DFT results

the reaction Mo(NH3)F3* → Mo(NH3)F2* + F* on Mo/N-terminated β-Mo2N(001) by harmonic transition-state theory on optB88-vdW//rev-vdW-DF2 (remark: the same calculation in rev-vdW-DF2 missed its lab check on barriers) -> log10 of the forward rate constant in s⁻¹ (200 °C) 9.3, log10 of the forward rate constant in s⁻¹ (300 °C) 9.9, log10 of the forward rate constant in s⁻¹ (400 °C) 10.4, log10 of the backward rate constant in s⁻¹ (300 °C, per site at unit coverages) 9.1
S-for-Al substitution at the Σ5 (310)[001] symmetric tilt grain boundary in RhAl of CsCl type, one solute atom per 0.84 nm² by r²SCAN (remark: not checked against measurements) -> Rice-Wang change in the work of separation per solute atom (negative if embrittling) (solute at its most stable site on either fracture surface) -2.10 eV, change in the work of separation per area (solute at its most stable site on either fracture surface) -0.40 J/m², free-surface segregation energy from a substitutional site in bulk RhAl (negative if bound) (solute at its most stable site on either fracture surface) -4.13 eV
an O vacancy near the interface of SiO2 on the polar faces of 4H-SiC, 0.9 Å into the amorphous SiO2 from interface 1, the Si face, (0001), of 4H-SiC against SiO2, total charge +1, reaction: Si-H-Si → Si-Si + H on a nearby anion by HSE06 (remark: one path at one site in one model; the products have a lower arrangement; not checked against measurements) -> reverse barrier 1.55 eV, reaction energy (final less initial state) 0.87 eV
a free-standing (001) film of 6 cation layers cut from monoclinic (P21/c) Hf0.5Zr0.5O2, Hf and Zr in alternate planes, with 1 × (O added as a peroxide) on each face per 27 Å² cell by one-shot HSE06 on r2SCAN+rVV10 orbitals and geometries (remark: not checked against measurements; the k-mesh can miss a band edge) -> ionisation energy (face with the higher vacuum level) 8.01 eV, ionisation energy (face with the lower vacuum level) 7.67 eV, electron affinity (face with the higher vacuum level) 2.94 eV, electron affinity (face with the lower vacuum level) 2.60 eV, theoretical band gap (counting any surface states) 5.07 eV
Ta2Si (I4/mcm) by r2SCAN+rVV10//rev-vdW-DF2 -> harmonic enthalpy of formation at 298 K -0.619 eV/atom
HfOCl + Cl⁺ dissociation channel of isolated HfOCl2⁺ by ωB97M-V//ωB97X-D3(BJ) (remark: not checked against measurements) -> dissociation energy at 0 K 7.74 eV
Nb3Ru5B2 (P4/mbm), r2SCAN structure by PBEsol -> ballistic conductance per area (across the (001) plane) 0.397 ×10¹⁵ S/m², ballistic conductance per area (across the (100) plane) 0.110 ×10¹⁵ S/m², ballistic conductance per area (across the (110) plane) 0.109 ×10¹⁵ S/m², ballistic conductance per area (across the (101) plane) 0.384 ×10¹⁵ S/m², ballistic conductance per area (across the (111) plane) 0.371 ×10¹⁵ S/m²
Langmuir–Hinshelwood step CH3CH2OH* + F* → CH3CH2O* + HF* on the (110) surface of Mo precovered with 10.7 F per nm², 1.12 nm² cell by harmonic transition-state theory on r2SCAN+rVV10//rev-vdW-DF2 (remark: the same calculation in rev-vdW-DF2 missed its lab check on clean surfaces' barriers; an adsorbed state may be short-lived; the layer has a lower arrangement that the search missed) -> log10 of the backward rate constant in s⁻¹ (300 °C, per site at unit coverages) 6.8
Rh (Fm-3m), under a constant hydrostatic pressure of 8 GPa, in tension along [100], other stresses relaxed, stress and strain counted from the hydrostatic state by r²SCAN (remark: run without spin, though a magnetic state lies lower at the highest stress) -> strain enthalpy (at 1% tensile strain) 1.5 meV/atom, strain enthalpy (at 2.5% tensile strain) 9.0 meV/atom, strain enthalpy (at 5% tensile strain) 35.0 meV/atom, strain enthalpy (at 7.5% tensile strain) 75.7 meV/atom, strain enthalpy (at 10% tensile strain) 128.7 meV/atom
bixbyite In2O3 (Ia-3), Co on In's site, charge 0, spin 2, on the In site with 6 O at a mean 2.18 Å, about S6 symmetry, nucleus: In with 6 O at 2.13 to 2.24 Å, 3.81 Å from the atom with the most spin, mean of 6 alike by DD-PBE0 on HSE06 geometries (remark: the sign means little, as η is near 1) -> quadrupole coupling eQVzz/h of ¹¹⁵In 115 MHz
a-InZnO (In:Zn = 1:1), Zn atom (with a share of the trapped electrons; neighbours O at 1.96, 2.07 and 2.09 Å; nearest metal In at 2.61 Å; 3.09 Å from the defect) at interstitial H (charge -1; as a hydroxyl; nearest metals In at 2.7 Å, In at 2.7 Å, In at 2.9 Å, In at 3.1 Å and Zn at 3.1 Å) by r2SCAN ΔSCF (remark: not checked against measurements; a learned potential made the glass; it may ionize in a larger cell; metals trap two of the electrons, and in HSE06 such forms are almost never as stable as charge +1; includes a lasting rearrangement of the glass; without the cell's charged background, about 0.2 eV higher per unit of positive charge) -> core-level Zn 2p binding-energy shift (relative to its element's mean in the defect-free film) 0.15 eV
monoclinic HfO2 (P21/c), C on O's site next to Si on Hf's site, charge +1, spin 1/2, on the O site with 4 Hf at a mean 2.20 Å, about C1 symmetry, nucleus: Hf with 7 O at 2.01 to 2.37 Å, 3.37 Å from the atom with the most spin by HSE06 (remark: this charge is never the stable one; the isotropic part lacks core polarization) -> isotropic ¹⁷⁷Hf hyperfine coupling a 10.2 MHz, axial ¹⁷⁷Hf hyperfine coupling b (A∥ = a + 2b) 1.50 MHz